DFT-PBEsol run on NiO [R-3m, no. 166], antimony dopant on a nickel site (Sb_Ni), on 1 of 14 sublattice sites (remark: doubtful) finished: avg. dopant–NN distance (6 neighbors) = 2.256 angstrom
DFT-PBE run on InN4Sc2Y [I-4m2, no. 119], lead dopant on a scandium site (Pb_Sc) (site 2 of 2), on 1 of 8 sublattice sites (remark: doubtful) finished: avg. dopant–NN distance (6 neighbors) = 2.443 angstrom